We ran DFT-LDA on rhombohedral TaLi7Se6 [R3, #146] and found that its formation energy is -1.09 eV/atom.

When orthorhombic Sn2CuNi [Pnnm, #58] is calculated with RPBE, the formation energy is -0.11 eV/atom.

When monoclinic Pb2Cs2Cl3Br3 [Cm, #8] is calculated with DFT (PBE) (remark: doubtful: it includes the strain energy of another functional's geometry), the formation energy is -1.45 eV/atom.

When rhombohedral ScAlO3 (scandium aluminate) [R3, #146] is calculated with SevenNet-l3i5 (machine-learned potential), the formation energy is -3.15 eV/atom.

We ran SevenNet-0+D3(BJ) (machine-learned potential) on orthorhombic ordered Ta0.5Nb0.5Sb [Imm2, #44] (remark: doubtful: it relaxed to a cell whose proportions differ from the given one's by over 8%) and found that its formation energy is -0.05 eV/atom.

When InGaAl2N4 [P3m1] is calculated with DFT (r2SCAN) (remark: doubtful: it includes the strain energy of another functional's geometry), the formation energy is -0.95 eV/atom.

We ran DFT (r2SCAN) on trigonal Cs3As5O9 [P31m, #157] and found that its formation energy is -1.55 eV/atom.

We ran DFT (r2SCAN) on tetragonal VMoO5 (vanadyl molybdate) [I4mm, #107] and found that its formation energy is -2.17 eV/atom.